compound, symmetry, method, result
LiPbInBr4, "P21/m, No. 11", r²SCAN+rVV10, Vzz(In) 3.55 ×10²¹ V/m²; η of the EFG at In 0.83; size of the In NMR quadrupolar coupling CQ 66.3 MHz; highest-frequency In NQR line 10.4 MHz
AcFe2RhO6(O2), "P2/m, No. 10", hybrid DFT (HSE06), computed electronic band gap 1.3 eV
RbIO2Cl2, "Cmcm, No. 63", r²SCAN+rVV10 shifted to the HSE06 gap, refractive index for 589 nm light polarised parallel to the a-axis 2.16; refractive index along the b axis at 589 nm 1.65; real part of the refractive index for E ∥ c at 589 nm 1.79
Ti2FeGa2, "I41/amd, No. 141", DFT (r2SCAN), elastic stiffness C11 238 GPa; elastic stiffness C12 36.1 GPa; elastic stiffness C13 56.8 GPa; elastic stiffness C33 239 GPa; elastic stiffness C44 80.0 GPa; elastic stiffness C66 73.1 GPa
Ba6AuP3, "P21/m, No. 11", r²SCAN shifted to the HSE06 gap + spin-orbit coupling, refractive index n (λ → ∞) 4.71; ε∞ 22.2; 589 nm refractive index 3.04; birefringence Δn at long wavelengths 1.845; birefringence (λ = 589 nm) 0.591; optical absorption edge at 1 μm⁻¹ (direct transitions only) 0.34 eV
Cs2RuBr2Cl4, "I4/mmm, No. 139", r²SCAN+rVV10, energy above hull (E_hull) 1 meV/atom; cohesive energy (E_coh) 3.31 eV per atom; ρ 4.08 g/cc
ZnMoF6, C2/m, r²SCAN+U+rVV10, energy above hull (E_hull) 52 meV/atom; ρ 4.51 g/cc
HgNi2TeO6, "R3, No. 146", r²SCAN+U, formation enthalpy -1.1 eV per atom